DFT results

Within r²SCAN ΔSCF on r²SCAN+rVV10 geometries, a C atom (bonded to 3 H and C) of intact adsorbed acetic acid on clean hexagonal La2O3(0001) (0.83 nm⁻² coverage) (remark: its lab check passed, but had no case like this; at best metastable, as a reacted form is lower; a little less sure, as it converged slowly) is found to have an EB(C 1s) (adsorbate-free surface E_vac = 0, calibrated to one experimental line) of 289.32 eV.
Within rev-vdW-DF2, CH3O on Cl-precovered Rh(211) (5.6 Cl/nm²) (slab cell with a surface area of 1.07 nm²) is found to have a Bader charge on the adsorbate (net) of -0.35 e, a change in surface work function after adsorption of -0.32 eV and a highest harmonic vibrational frequency of the adsorbate of 3000 1/cm.
Sn(CH3O)3(CH3) + CH3OH → Sn(CH3O)4 + CH4 (gas-phase protonolysis) was studied in PBE0-D3(BJ)//ωB97X-D3(BJ) (remark: the same calculation in ωB97M-V missed its lab check on activation energies), where its activation enthalpy at 298 K relative to the separated reactants on the singlet surface equals 114.4 kJ mol⁻¹.
Cr incorporated on the Al sublattice (Cr_Al) in α-Al2O3 [R-3c, rhombohedral] (charge -2, spin 5/2, about C3 symmetry, nucleus: Cr with 3 O at 2.01 Å, part of the defect and with the most spin) was studied in r²SCAN on HSE06 geometries, where its N↑ − N↓ in the atom's Voronoi cell equals 4.334 electrons.
Within r²SCAN + transition-state theory with a kT/h prefactor, a Si dangling bond backed by two Si and one Ge near the SiO2/Si0.75Ge0.25(110) interface, with the Si0.75Ge0.25 strained to Si (0.8 Å into the Si0.75Ge0.25 from interface 2, total charge +1, reaction: Si-H + H in a bond of the channel → bare Si + H2) (remark: one path at one site in one model; the same calculation in HSE06 missed its lab check) is found to have a log10(k_rev/s⁻¹) with zero-point energy correction at 125 °C of 5.8 and a log10(k_rev/s⁻¹) with zero-point energy correction at 400 °C of 8.9.
Within DD-PBE0 on HSE06 geometries, N on O's site next to N on O's site in monoclinic ZrO2 [P21/c] (charge +1, spin 1/2, on the O site with 3 Zr at a mean 2.09 Å and the O site with 3 Zr at a mean 2.09 Å, about C1 symmetry, nucleus: Zr with 6 O at 2.04 to 2.30 Å and 1 N at 2.22 Å, 3.07 Å from the atom with the most spin) (remark: the isotropic part is numerically unsure by about 3 MHz; the isotropic part lacks core polarization) is found to have a ⁹¹Zr isotropic hyperfine coupling constant of -55.5 MHz.
Within LAK ΔSCF on r²SCAN geometries, an O atom (of a hydroxyl; neighbours Zn at 1.97 Å (which has 5 O), Zn at 2.05 Å (5 O), Zn at 2.09 Å (5 O); H at 0.969 Å; 0.97 Å from the defect) at interstitial H (charge +1; as a hydroxyl; nearest metals Zn at 2.4 Å, Zn at 2.5 Å, Zn at 2.5 Å, Zn at 2.6 Å and Zn at 2.6 Å) in a-InZnO (In:Zn = 1:5) (remark: a learned potential made the glass; includes a lasting rearrangement of the glass; without the cell's charged background, about 0.2 eV higher per unit of positive charge) is found to have an O 1s core-level binding energy shift relative to the O average in the defect-free film of 1.42 eV.
Cl interstitial in amorphous In-Ga-Zn-O (In:Ga:Zn = 2:1:1) (avg. over sites) was studied in HSE06 hybrid DFT (remark: a learned potential made the glass; not checked against measurements; a lower hop is often missed; one hop doesn't show how mobile it is; the sites that gave a value needn't be typical), where its lowest single-hop migration barrier of Cl, charge -1 equals 1.64 eV.
antipolar orthorhombic (Pbca) ZrO2 with Ga on 6.25% of the cation sites and compensating vacancies on 1.56% of the O sites (clamped to the polar phase's (111) plane at 0% biaxial strain, in its own lowest orientation, one quasi-random Zr30Ga2O63 cell) was studied in DFT-LDA (remark: not checked against measurements), where its film energy relative to the polar orthorhombic phase (Pca2_1) film equals 2.1 meV per formula unit.
An O atom (bonded to 4 Zn; 2.71 Å from the defect) at interstitial H (charge -1; as H on metal; nearest metals Zn at 1.6 Å, Zn at 1.7 Å, Zn at 2.3 Å, Zn at 2.5 Å and Ga at 2.9 Å) in a-GaZnO (Ga:Zn = 1:2) was studied in r2SCAN meta-GGA (remark: such values missed their lab check; a learned potential made the glass; usually not the lowest form at this charge), where its electric quadrupole coupling constant C_Q of the O-17 nucleus equals -2.69 MHz and its asymmetry ηQ of the quadrupole coupling tensor equals 0.39.
Within RPBE on rescaled rev-vdW-DF2 geometries, Ni substituting for one Ti atom 4.6 Å beneath the Si/Ti-terminated (131) surface of C54 TiSi2 (indexed with a < b < c) (remark: the same calculation in rev-vdW-DF2 missed its lab check on pure metals) is found to have a substitutional formation energy referenced to ferromagnetic solid Ni and to solid Ti of 1.62 eV.
Within DFT (PBEsol), Pt-site P impurity at the 60° dislocation (b = 1/2⟨110⟩) in Pt [Fm-3m, cubic] (b = 1/2⟨110⟩, ξ ∥ ⟨110⟩, (111) glide plane, defect repeated periodically every 8.3 Å along the line) is found to have a shortest bond length of P at the dislocation core of 2.24 angstrom, a net charge of P at the dislocation core from Löwdin population analysis of 0.08 e, a separation between the most favourable binding site and the centre of the dislocation core of 2.6 angstrom and an excess Voronoi cell volume at its preferred segregation site in the solute-free core of 7.7 %.